- alpha-arsenic, atomically thin sheet, 1L: DFT-LDA energy of cleavage 0.5 J/m²
- Cs2MnCl4 (cesium tetrachloromanganate(II)) (space group C2/m), Mn_i^0 defect, 28-atom host supercell: r2SCAN meta-GGA calculated largest E_g near the Fermi energy 1.207 eV, calculated highest occupied to lowest unoccupied eigenvalue gap 0.072 eV
- Zr3TaSe8, V_Zr^0 defect (site 2 of 2) in a sheet, 36 atoms per supercell, pure elements as reference: PET-OMat-S (machine-learned potential) E_form 5.5 eV
- Rb2In2As2O (space group C2/m): DFT (PBEsol) CBM effective mass 0.13 mₑ
- LaCu3Ge2 (space group P6_3/mmc), (10-10) facet, 7.1 Å thick film: DFT-LDA (remark: doubtful: it includes the strain energy of another functional's geometry) surface formation energy 1.5 J/m²
- SrZnSb2 (space group P4/nmm): r2SCAN+SOC (remark: doubtful) density of states within about 0.4 eV of the Fermi energy 0.145 states/eV per atom
- Ba2SrCl6 (space group Immm): DFT (PBEsol) (remark: doubtful) CBM effective mass 0.90 mₑ
- Ni5SnGe (space group P4/mmm), Sb_Ge defect, 1 in every 4 substituted: N12 ΔE_sub 0.6 eV
- MnGa2SbO8 (space group Cmmm), V_Ga^0 defect, 24 atoms per supercell, pure elements as reference: HSE06 hybrid DFT (remark: doubtful: it includes the strain energy of another functional's geometry) E_form 11.3 eV
- Y2Mo2O7 (space group I4_1/amd), C_O defect (next to 4 Y), 1 in every 28 substituted: DFT (PBEsol) (remark: doubtful) ΔE_sub 8.0 eV
- NbRh3In2 (space group P4/mmm): HSE06 hybrid DFT calculated band gap 0.0 eV
- Au4Cu3In (space group C2/m), neutral Cu-on-Au antisite, 32-atom cell, from the pure elements: BEEF-vdW (remark: doubtful: it includes the strain energy of another functional's geometry) E_form -0.1 eV
- MnRh2Ga (space group Fm-3m), (110) surface, 8.4 Å film: r2SCAN+rVV10 work function φ 4.7 eV
- Pd2AgSn (space group P4/mmm), neutral Ag vacancy, 32-atom cell: r2SCAN meta-GGA (remark: doubtful: it relaxed to a cell whose proportions differ from the given one's by over 8%) density of states within about 0.4 eV of the Fermi energy 0.420 states/eV per atom
- RbCoBiCl6 (space group P312), (11-20) facet, 10.0 Å thick film: r2SCAN meta-GGA EA 4.8 eV
- hP16-tungsten triboride, V_B^0 defect, 48-atom host supercell: mBEEF density of states within about 0.4 eV of the Fermi energy 0.125 states/eV per atom
- SrMg5Y4 (space group P4/mmm), Lu substituting for Y (next to 8 Mg and 6 Y), 1 in 16: DFT (PBEsol) density of states within about 0.4 eV of the Fermi energy 1.006 states/eV per atom
- Ga2S2Te (space group I41md): r2SCANh calculated largest E_g near the Fermi energy 3.065 eV, calculated highest occupied to lowest unoccupied eigenvalue gap 3.065 eV
- Co2AuCu3Sn6 (space group P312): WC density of states within about 0.4 eV of the Fermi energy 0.536 states/eV per atom
- TaNb2W3 (space group P4/mmm), (110) surface, 9.1 Å film: HISS+SOC density of states within about 0.2 eV of the Fermi energy 0.608 states/eV per atom
- Ca2Hf3O8 (space group C2/m), (110) facet, 16.4 Å thick film: HSE06 hybrid DFT (remark: doubtful: the run may have ended in a false, metastable or unconverged electronic or spin state) calculated E_g (direct) 5.453 eV
- CsNaPo (space group P4/nmm), (100) surface, 8.0 Å film: DFT (PBEsol) EA 2.5 eV
- BaBr2F8 (barium tetrafluorobromate) (space group I-4), V_Ba^0 defect (8-fold site), 44-atom host supercell: r2SCAN meta-GGA avg. 1NN radial relaxation around the defect (+ outward, − inward) 0.031 angstrom, largest displacement of a host atom 0.159 angstrom
- In3AlSb4 (space group C2/m), (100) facet, 7.0 Å thick film: HSE06 hybrid DFT (remark: doubtful: it includes the strain energy of another functional's geometry) surface formation energy 0.5 J/m²